Sc$_4$C$_3$ (space group I-43d) by G0W0@r2SCAN => theoretical E$_g$^dir (G0W0+SOC) 1.04 eV, theoretical ΔE$_g$ (direct minus fundamental, SOC-corrected G0W0) 0.00 eV
KBa$_2$GaO$_4$ (space group Pnma) by HSE06 hybrid DFT => theoretical bandgap 4.99 eV
HgZn$_2$Al$_2$ (space group Immm) by r2SCAN+rVV10 => modulus of rigidity (G) 11 GPa, Young's modulus 31 GPa
GaRh$_3$O$_6$ (space group Pc) by r2SCAN meta-GGA => signed distance to the hull of all other phases (positive above) 26 meV per atom